Simulation summary

VLiP₂Se₆ (space group C2, monoclinic) | r2SCAN+rVV10 | calculated band gap energy Eg of the free-standing monolayer: 0.45 eV
Al2BiSb (space group I-42d), Si on Al's site, in the growth that favours it most | r2SCAN+rVV10 with HSE06 band edges (remark: further charges may be stable) | formation energy with the Fermi level at midgap: 1.24 eV
ordered Cs₀.₄Rb₀.₆Br (space group C2/m, monoclinic), barium-for-cesium substitution, in the growth that favours it most | r2SCAN+rVV10 with HSE06 band edges | formation energy with the Fermi level at midgap: -1.93 eV
yttrium carbodiimide (space group R3̄c, rhombohedral), hydrogen interstitial defect, in the growth that favours it most | r2SCAN with HSE06 band edges | formation energy E_f of the defect with charge +1 for a Fermi level at the top of the valence band: -1.05 eV | formation energy E_f of the defect with charge 0 for a Fermi level at the top of the valence band: 2.46 eV | formation energy E_f of the defect with charge -1 for a Fermi level at the top of the valence band: 4.88 eV